Calculated properties

Crystal	Symmetry	Case	Functional	Remark	Orbital MR (B ⊥ I, Bλ = 100 T nm, three-axis average) [%]	Orbital MR (B ⊥ I, Bλ = 1000 T nm, three-axis average) [%]	Orbital LMR at B × MFP = 100 T nm (mean of three axes) [%]	Orbital LMR at B × MFP = 1000 T nm (mean of three axes) [%]
Sc3OsC4	C2/m	r2SCAN structure, axes b < c < a	LAK + Boltzmann transport with a constant mean free path	not checked against measurements	2.1	56	1.2	21
LiB	P6₃/mmc	relaxed using the r2SCAN functional	LAK + Boltzmann transport with a constant mean free path	not checked against measurements; the lattice has imaginary phonons at 295 K in one or more functionals	1.6	41	0.93	15
B2 MgAu	Pm-3m	r2SCAN structure	LAK + Boltzmann transport with a constant mean free path	not checked against measurements	0.53	19	0.16	5.7
Zr₂CS MAX phase	P6₃/mmc	relaxed using the r2SCAN functional	PBEsol + Boltzmann transport with a constant mean free path	not checked against measurements	3.3	110	1.5	28
Ta2N	P-31m	r2SCAN structure	LAK + Boltzmann transport with a constant mean free path	not checked against measurements	0.36	21	0.18	11
buckhornite (Pb₂BiAuTe₂S₃)	-	r²SCAN meta-GGA geometry, axes labelled b, c, a from longest to shortest	r²SCAN + spin-orbit coupling + Boltzmann transport with a constant mean free path	not checked against measurements; without dispersion, so weakly bound layers or chains may lie too far apart	3.2	120	0.54	7.5
CaPtP	Pmc2₁	r²SCAN meta-GGA geometry, axes labelled b, c, a from longest to shortest	PBEsol + Boltzmann transport with a constant mean free path	not checked against measurements; it has a gap, or nearly one, in some functional, so may be no metal	1.5	93	0.079	0.95
Cu3Au-type NbIr₃	-	relaxed using the r2SCAN functional	PBEsol + Boltzmann transport with a constant mean free path	not checked against measurements	0.51	24	0.072	1.4
LuIr₃B₂	P6/mmm	relaxed using the r2SCAN functional	HSE06 + Boltzmann transport with a constant mean free path	not checked against measurements	1.6	53	0.66	11
Zr₃Cu₄Ge₂	P6̄2m	relaxed using the r2SCAN functional	r²SCAN + spin-orbit coupling + Boltzmann transport with a constant mean free path	not checked against measurements	2.2	73	0.72	10
Li₂Sb	P6̄2c	relaxed using the r2SCAN functional	r²SCAN + Boltzmann transport with a constant mean free path	not checked against measurements	0.74	34	0.47	20
W₂CoB₂	Immm	structure optimized with r2SCAN, axes chosen so that c > b > a	r²SCAN + spin-orbit coupling + Boltzmann transport with a constant mean free path	not checked against measurements	1.0	33	0.38	13